Calculated properties

Within r2SCAN, the recoil ejection of Cl from the surface of Si0.5Ge0.5(100)-(2×1), with one H on each dimer atom, then modified (H replaced by Cl: 1.6 per nm²) (kick along the outward normal to the Cl atom, which has 1 Cl-Si bond to the surface and is outermost, 1.22 nm² cell at 0 K) (remark: on a coarse k-mesh that may miss the band edges) is found to have a theoretical pre-kick E_gap of the slab of 1.66 eV.